DFT results

Task: estimate the rev-vdW-DF2 result for the reaction Ir(EtCp)(chd)* → Ir(EtCp)* + chd* on Ir(211) precovered with 5.5 H per nm² (1.82 nm² cell, chd: 1,3-cyclohexadiene) (remark: DFT didn't follow the whole path; the saddle is mainly another motion than the bond's breaking).
Answer: TS Ir···C distance (bond cleavage) 3.56 Å, absolute value of the transition-state imaginary frequency, frozen slab 151 cm-1, net Bader charge of the adsorbate at the transition state -0.24 e and zero-point vibrational energy correction to the forward reaction barrier -0.14 eV